DFT results

1. beta-gallia (C2/m, No. 12), In incorporated on the Ga sublattice paired with a Ga-site vacancy (In_Ga–V_Ga), charge -2, spin 1/2, on the Ga site with 4 O at a mean 1.84 Å and the Ga site with 6 O at a mean 2.00 Å, about Cs symmetry, nucleus: O with 4 Ga at 1.87 to 2.10 Å, 2.72 Å from the atom with the most spin, mean of 2 alike: DD-PBE0 on HSE06 geometries isotropic ¹⁷O HFCC -4.42 MHz, ¹⁷O anisotropic HFCC A_aniso (A∥ = A_iso + 2A_aniso) -4.89 MHz, eQV_zz/h at the ¹⁷O nucleus -2.33 MHz, Voronoi atomic spin population ρ 0.025 electrons
2. Hf(NMe2)4 adsorbed on InP(100)-(2×2), ending in P dimers with one H each, coverage 0.72 per nm², intact: r2SCAN+rVV10 surface deformation energy 0.02 eV, adsorbate contribution to the deformation energy 0.42 eV, adsorbate-surface interaction energy relative to the deformed fragments -1.45 eV, non-local van der Waals contribution to the adsorption energy -0.70 eV
3. LiF (Fm-3m), in tension along [111], other stresses relaxed: DFT-r2SCAN true axial stress σ_t under 15% tensile strain 20.8 GPa
4. first intermediate in the aqueous cleavage of the In-O bond of In(OH)2(H2O)-OZn(OH)(H2O)2 (a cluster model of an oxide of In, Ga, Zn or Sn, such as IGZO or ITO) by F⁻, 3 further explicit waters, etchant at 1 mol/L, a path on which the metal first binds the new group; at this point: with the bond whole and a new group other than water on the metal: ωB97M-V/SMD//B3LYP-D4 In(central)–O(leaving) Wiberg index 0.32, IAO net charge q(In) of the central atom 1.54 e, partial charge on the leaving oxygen from intrinsic atomic orbital analysis -0.99 e, Wiberg bond index of the newly formed In–F bond 0.40
5. initially clean Si(100)-p(2×2) (asymmetric dimers) with 8.5 Cl/nm² added, recoil ejection of SiCl2 from the surface, kick along the outward normal to the group SiCl2 as a whole, which has 2 Si-Si bonds to the surface and whose Si lies 3.57 Å below the highest atom, 1.18 nm² cell at 0 K, one trajectory after a recoil of 6.226 eV: r2SCAN molecular dynamics net spin moment inside the atomic spheres of the SiCl2 at 15.65 fs 0.00 μ_B, net spin moment inside the atomic spheres of the SiCl2 at 32.38 fs 0.00 μ_B, net spin moment inside the atomic spheres of the SiCl2 at 56.02 fs 0.00 μ_B, net spin moment inside the atomic spheres of the SiCl2 at 91.79 fs 0.00 μ_B, net spin moment inside the atomic spheres of the SiCl2 at 203.08 fs 0.00 μ_B, net spin moment inside the atomic spheres of the SiCl2 at 310.4 fs 0.00 μ_B
6. hafnium orthosilicate (I41/amd, No. 141), Al incorporated on the Si sublattice paired with P incorporated on the Si sublattice (Al_Si–P_Si), charge -1, spin 1/2, about C1 symmetry, nucleus: Al with 4 O at 1.72 to 1.73 Å, part of the defect, 3.75 Å from the atom with the most spin: r2SCAN on HSE06 geometries (remark: this charge is never the stable one) aluminum-27 nuclear quadrupole coupling eQV_zz/h -9.23 MHz, Voronoi atomic spin population ρ 0.000 electrons
7. O vacancy occupied by a single H atom in amorphous In-Ga-Mg-O (In:Ga:Mg = 1:1:1), Fermi level at the conduction band minimum, against ½O2 and ½H2: DFT-r2SCAN (remark: a learned potential made the glass; not checked against measurements; some of its traps are shallow in r2SCAN, and may ionise in a larger cell) site-to-site variation (standard deviation) of ΔH_f for the defect with charge -1 0.55 eV
8. parallel bilayer of CdI2-type ZnCl2 sliding from AbC AbC to AbC BcA stacking, sites lettered from the bottom, anions in capitals: r2SCAN+rVV10 (remark: not checked against measurements; rough, as the fitted sliding curve is poor) sliding barrier starting from the AbC BcA stacking configuration 10.07 meV per unit cell, sliding barrier per area (out of AbC BcA stacking) 0.935 meV/Å², E_b for sliding from AbC AbC stacking 9.64 meV per unit cell
9. hexagonal lanthanum(III) oxide, Cr incorporated on the La sublattice (Cr_La), net spin 1 μB at charge +2 and 2 μB at charge +1: HISS (remark: the host also self-traps holes; such barriers missed their lab check, and real ones can be far lower) classical activation energy for hole capture at charge +1, from the CC diagram 0.00 eV, E_b (Marcus), hole capture, q = +1 0.00 eV
10. bond scission RuF5* → RuF4* + F* on Ru/Si-terminated CsCl-structure RuSi(110) bearing 7.2 coadsorbed CH3 per nm², 0.97 nm² cell: harmonic transition-state theory on rev-vdW-DF2 (remark: this method missed its lab check on clean surfaces' barriers; the surface itself rearranges; the layer rearranges into a higher form than its reference, and a lower one may exist; the saddle has no imaginary mode on a rigid slab; the saddle is mainly another motion than the bond's breaking; may be too fast, as any rise to the separated fragments isn't counted) log₁₀ of the forward rate constant k_f (s⁻¹) at 200 °C 7.0, log₁₀ of the forward rate constant k_f (s⁻¹) at 300 °C 8.2, log₁₀ of the forward rate constant k_f (s⁻¹) at 400 °C 9.0
11. α-cristobalite SiO2(101) with 4.9 single silanols per nm², reaction O-SiH2(NEt2)* + H2 → O-SiH3* + HNEt2 (co-reactant's ligand exchange; following O-H* + SiH2(NEt2)2 → O-SiH2(NEt2)* + HNEt2; the grafted Si is bonded to one O of the surface), 1.63 nm² cell: r2SCAN+rVV10 slab HOMO energy vs. vacuum after reaction (any gas-phase product removed) -8.04 eV, lowest unoccupied orbital energy of the slab on the vacuum scale after the step, once any gaseous product has left -1.44 eV, net change over the step in the simulation cell's out-of-plane dipole (positive outwards, initial surface to final surface, any gas-phase product removed) -0.34 e Å
12. surface reaction cyclo[CH2CH2CHCHCH2CHCHCH](ads) → cyclo[CH2CHCHCH2CHCHCHCH](ads) + H(ads) on Rh(100): harmonic transition-state theory on RPBE//rev-vdW-DF2 log₁₀ of the forward rate constant k_f (s⁻¹) at 200 °C 9.5, log₁₀ of the forward rate constant k_f (s⁻¹) at 300 °C 10.0, log₁₀ of the forward rate constant k_f (s⁻¹) at 400 °C 10.3, log10 of the reverse reaction rate per site in s⁻¹ at unit coverages and 300 °C 5.3
13. free-standing (-111) slab of monoclinic (P21/c) Hf0.5Zr0.5O2 with 6 cation layers, Hf and Zr in alternate planes, 2×1 cell, bare, doped with 2 La for Hf and 1 O vacancy per 88 Å² cell, dopants in the middle layers: r2SCAN+rVV10 (remark: not checked against measurements) average effective coordination number of La 6.2, mean La–ligand bond length 2.375 angstrom, ⟨q_Bader⟩ of La 2.13 e, shortest La–La distance 3.77 angstrom, minimum distance r_min from La to the O vacancy site 1.63 angstrom, mean change of the bond vectors well away from the dopants 0.02 angstrom
14. amorphous In-Zn-O with In:Zn = 5:1, O atom (bonded to 3 In; 3.34 Å from the defect) at an O vacancy holding two H (charge 0; as two H on metals; the missing O was bonded to 3 In; nearest metals In at 1.8 Å, In at 2.3 Å, In at 2.4 Å, In at 3.1 Å and In at 3.3 Å): DFT-r2SCAN (remark: such values missed their lab check; a learned potential made the glass) nuclear quadrupole coupling constant C_Q of ¹⁷O 4.82 MHz, η_Q 0.41
15. titanium silicocarbide (P63/mmc, No. 194), vacancy-mediated Y diffusion, on Si's site, paired with a vacancy of Si: PBEsol on r2SCAN geometries (remark: the same calculation in r2SCAN missed its lab check) extrinsic diffusion activation energy (fixed vacancy concentration) 1.01 eV
16. TS2 for Si–O cleavage in Si(OSiH3)F2-OSiH3 (SiO2 cluster model) by F⁻ in water, 1 further explicit water, etchant at 1 mol/L, associative path; at this point: Si-O forms: ωB97M-V/SMD//B3LYP-D4 Si(central)–O(leaving) Wiberg index 0.63, IAO net charge q(Si) of the central atom 1.97 e, partial charge on the leaving oxygen from intrinsic atomic orbital analysis -1.03 e, Si-O Wiberg bond order (forming bond) 0.07